Simulation summary

PBEsol predicts that the (11-20) surface of Zn5S3Se2 in R3m (5.8 Å film) has an E_surf of 0.48 J m-2.

PBE gives the (010) surface of TiPdSi2 in P21/m (3.5 Å film) an E_surf of 1.33 J m-2.

r2SCAN gives the arsenopyrite-type RuSbTe (001) surface (9.1 Å thick film) (remark: doubtful: it includes the strain energy of another functional's geometry) an E_surf of 0.94 J m-2.

SCAN predicts that the (010) surface of Li2ScBiS4 in C2/m (7.6 Å film) (remark: doubtful: it includes the strain energy of another functional's geometry) has an E_surf of 0.58 J m-2.

PET-MAD-S 1.6 (machine-learned potential) predicts that the zinc-blende GaAs (110) surface in F-43m (10.2 Å thick film) has an E_surf of 0.67 J m-2. Measurements on it find a surface energy of 0.73 J/m² (single crystal, (110) face, indentation bend fracture).

PBEsol predicts that the VPb2YO6 (010) surface in Amm2 (6.2 Å thick film) has an E_surf of 0.60 J m-2.

SCAN predicts that the Ga3AsSb2 (100) surface in I-4m2 (4.2 Å thick film) (remark: doubtful: it includes the strain energy of another functional's geometry) has an E_surf of 0.50 J m-2.

PBEsol predicts that the GeSiO4 (100) surface in Pmn21 (8.4 Å thick film) has an E_surf of 2.26 J m-2.

PET-OMAD-S (machine-learned potential) predicts that the (001) surface of TiGeSi in C2/c (10.9 Å film) has an E_surf of 1.80 J m-2.

LAK gives the MgSiO3 (100) surface in C2/m (12.6 Å thick film) (remark: doubtful: it includes the strain energy of another functional's geometry) an E_surf of 0.37 J m-2.

PET-OMat-S (machine-learned potential) gives the (10-10) surface of hcp Ru in P63/mmc (9.4 Å film) an E_surf of 2.84 J m-2.

PET-OMAD-S (machine-learned potential) gives the CaF2-type In2Au (110) surface (9.5 Å thick film) an E_surf of 0.69 J m-2.

PET-MAD-S 1.6 (machine-learned potential) predicts that the Mo2W3 (010) surface in Fmmm (8.9 Å thick film) has an E_surf of 3.30 J m-2.

revPBE gives the hexagonal La2O3 (0001) surface (18.6 Å thick film) (remark: doubtful: it includes the strain energy of another functional's geometry) an E_surf of 0.59 J m-2.

PBE predicts that the (111) surface of alpha′-Ag3In in Pm-3m (9.8 Å film) has an E_surf of 0.58 J m-2.

PET-OMat-S (machine-learned potential) gives the Al4Sr (100) surface in I4/mmm (6.6 Å thick film) an E_surf of 0.77 J m-2.

r2SCAN predicts that the B11 CuTi (100) surface (7.8 Å thick film) (remark: doubtful: it includes the strain energy of another functional's geometry) has an E_surf of 2.26 J m-2.

vdW-DF-C09 gives the GaInO3 (0001) surface in R-3 (4.7 Å thick film) (remark: doubtful: it includes the strain energy of another functional's geometry) an E_surf of 1.54 J m-2.

r2SCAN predicts that the Ni3Pt (001) surface in C2/m (8.5 Å thick film) (remark: doubtful: it includes the strain energy of another functional's geometry) has an E_surf of 1.91 J m-2.

LDA predicts that the NaK2Cl3 (110) surface in I4/mmm (12.4 Å thick film) (remark: doubtful: it includes the strain energy of another functional's geometry) has an E_surf of 0.18 J m-2.

PBE+D4 predicts that the Ga2InP2As (100) surface in Imm2 (4.0 Å thick film) (remark: doubtful: it includes the strain energy of another functional's geometry) has an E_surf of 0.71 J m-2.

MACE-MPA-0 (machine-learned potential) predicts that the NiPdGeSi (110) surface in Pmm2 (9.3 Å thick film) has an E_surf of 0.71 J m-2.

PBEsol predicts that the Al2GaAs3 (001) surface in Immm (22.4 Å thick film) has an E_surf of 0.87 J m-2.

PBEsol gives the ZnCu6 (100) surface in C2/m (15.4 Å thick film) an E_surf of 1.85 J m-2.